First-principles data

r2SCAN predicts that a neutral Cr-on-Ni antisite defect (Cr<sub>Ni</sub>) in tetragonal B2 Cr2 Ni1 [P4/mbm, no. 127] (40-atom simulation cell) has a density of states within about 0.4 eV of the Fermi level of 0.666 states/eV per atom.

PBEsol gives a (100) slab of orthorhombic Mn2 Pt5 Zn1 [Pbam, no. 55] (film thickness 5.4 Å) a surface energy of 2.29 J/m2.

EAM (force field) predicts that monoclinic Ag4 Pt7 [C2/m, no. 12] has a bulk modulus of 201 GPa.

HSE06 predicts that a neutral Ca-site vacancy (V<sub>Ca</sub>) in cubic Ca6 Hf1 S8 [Fm-3m, no. 225] (30-atom simulation cell) (remark: doubtful: the moment doesn't fit the electron count, so bands are partly filled on this k-mesh) has a theoretical widest gap near the Fermi level of 2.922 eV, a theoretical gap between filled and empty levels of 0.000 eV, a net spin moment of the cell of 0.500 μB and a largest spin moment on one atom of 0.111 μB.

HSE06 predicts that tetragonal Ag1 Al1 Cu1 S4 Tl1 [I-4, no. 82] has a volume of 21.8 Å³/atom.

PBEsol gives a neutral Zn-site vacancy (V<sub>Zn</sub>) (next to 3 S and 1 Se) in orthorhombic Cd1 S3 Se1 Zn3 [Pma2, no. 28] (32-atom cell, chemical potentials of the pure elements) a formation energy of 3.77 eV.

optB88-vdW gives a neutral O-site vacancy (V<sub>O</sub>) (site 3 of 8) in monoclinic Al1 Nb2 O8 Sc1 [Cm, no. 8] (36-atom cell, chemical potentials of the pure elements) (remark: doubtful: it includes the strain energy of another functional's geometry) a formation energy of 6.27 eV.

r2SCAN+D3(BJ) predicts that a (010) slab of orthorhombic Y<sub>2</sub>S<sub>3</sub> (yttrium sesquisulfide) [Pnma, no. 62] (film thickness 5.7 Å) has a surface energy of 1.09 J/m2.

EAM (force field) gives the (110) surface of Fe2CoNi [Pmmm] (8.1 Å film) a surface energy of 1.59 J/m2.

PBEsol gives tetragonal Nb1 Rh8 [I4/mmm, no. 139] a lowest optical phonon at the zone centre (negative if imaginary) of 140.6 cm⁻¹.

r2SCAN+SOC predicts that a neutral Ge interstitial (Ge<sub>i</sub>) in tetragonal Al3 Ge1 Pt4 Y2 [P-4m2, no. 115] (30-atom cell, chemical potentials of the pure elements) (remark: doubtful: it includes the strain energy of another functional's geometry) has a formation energy of 2.61 eV.

r2SCAN predicts that Nb at the Ti position (Nb<sub>Ti</sub>) (site 2 of 2) in orthorhombic C8 Ta5 Ti3 [C222, no. 21] (substitution level 1/6) has a substitution energy of 0.97 eV.

PBEsol gives K5H3F2 [C2/m] a volume of 20.1 Å³/atom.

PET-MAD-S 1.6 (machine-learned potential) predicts that cubic Ca1 Cu1 Ga1 La1 [F-43m, no. 216] (remark: without LO-TO splitting) has a highest zone-center phonon of 173 cm-1.

LDA predicts that Sn at the Pb position (Sn<sub>Pb</sub>) in monoclinic Br4 Mg1 Pb1 [P2/m, no. 10] (substitution level 1/4) (remark: doubtful: it includes the strain energy of another functional's geometry) has a substitution energy of 0.36 eV.

r2SCAN gives monoclinic Co2 Mn1 Ti8 W1 [C2/m, no. 12] a volume of 14.7 Å³/atom.

PBEsol predicts that a neutral Sb-site vacancy (V<sub>Sb</sub>) (site 1 of 2) in monoclinic As5 In7 Sb2 [Cm, no. 8] (42-atom cell, chemical potentials of the pure elements) (remark: doubtful) has a formation energy of 1.45 eV.

LDA predicts that a (110) slab of monoclinic La1 Te4 Tl5 [C2/m, no. 12] (film thickness 8.9 Å) has an electron affinity of 3.62 eV.

MS0 gives trigonal Hf1 N6 Ti1 Zr4 [P3m1, no. 156] a density of states within about 0.4 eV of the Fermi level of 0.331 states/eV per atom.

rev-vdW-DF2 predicts that Mg at the Bi position (Mg<sub>Bi</sub>) in demicheleite-(Cl) (bismuth sulfide chloride) (with 25% magnesium) (remark: doubtful: the moment doesn't fit the electron count, so bands are partly filled on this k-mesh) has a net spin moment of the cell of 0.666 μB and a largest spin moment on one atom of 0.218 μB.

SevenNet-l3i5 (machine-learned potential) gives a (110) slab of orthorhombic Li<sub>2</sub>SiO<sub>3</sub> (lithium metasilicate) [Cmc2<sub>1</sub>, no. 36] (film thickness 4.7 Å) a surface energy of 0.92 J/m2.

r2SCAN predicts that a (11-20) slab of trigonal Cr1 I6 Tl1 V1 [P312, no. 149] (film thickness 3.5 Å) has a magnetic moment of 0.67 μB/atom.

HSE06 gives As substituting for Co in Co3Si [P63/mmc] (1 in 18) a substitution energy of -0.45 eV.

PBEsol gives Mo at the W position (Mo<sub>W</sub>) in cubic Fe4 Mn1 W1 [F-43m, no. 216] (substitution level 1/4) (remark: doubtful) a density of states within about 0.4 eV of the Fermi level of 1.192 states/eV per atom, a spin polarisation near the Fermi level of -16.72 %, a net spin moment of the cell of 34.5 μB and a largest spin moment on one atom of 2.946 μB.

vdW-DF3-opt1 predicts that a neutral Al-on-Mo antisite in Ti3Mo2Al [P4/mmm] (24-atom cell) has a density of states within about 0.4 eV of the Fermi level of 0.937 states/eV per atom.

OFR2 gives W at the vanadium position (W<sub>V</sub>) in tetragonal Al1 Cu1 V1 [P4/nmm, no. 129] (substitution level 1/8) a density of states within about 0.4 eV of the Fermi level of 0.520 states/eV per atom.

PBEsol predicts that monoclinic As1 In6 N2 P1 Sb2 [Cm, no. 8] has a mean distance from As to its 4 nearest neighbours of 2.581 Å and a mean distance from P to its 4 nearest neighbours of 2.512 Å.

LDA gives a (100) slab of perovskite cadmium metastannate (film thickness 8.4 Å) an electron affinity of 5.89 eV.

PBEsol predicts that the (11-20) surface of Cs2Rb2HgBi2 [R-3m] (9.5 Å film) has a theoretical smallest direct gap of 0.335 eV.

r2SCAN+rVV10 gives In at the Ti position (In<sub>Ti</sub>) in monoclinic ordered Zr<sub>0.5</sub>Ti<sub>0.5</sub>Te<sub>2</sub> [P2/m, no. 10] (substitution level 1/4) a density of states within about 0.4 eV of the Fermi level of 0.318 states/eV per atom.

HSE06 gives a (110) slab of cubic Sr1 Tl1 [Pm-3m, no. 221] (film thickness 8.5 Å) (remark: doubtful: it includes the strain energy of another functional's geometry) a surface energy of 0.55 J/m2.

BEEF-vdW predicts that Se substituting for Te in Y4As3Te [P63/mmc] (1 in 6) has a density of states within about 0.4 eV of the Fermi level of 0.261 states/eV per atom.